{"compound": "BaAu4In", "space_group": "C2/m, monoclinic", "method": "DFT-r2SCAN", "interband contribution to ε_2 at 0.5 eV": 79, "interband contribution to ε_2 at 0.75 eV": 51, "interband contribution to ε_2 at 1 eV": 41, "interband contribution to ε_2 at 1.25 eV": 34, "interband contribution to ε_2 at 1.5 eV": 29, "interband contribution to ε_2 at 2 eV": 14}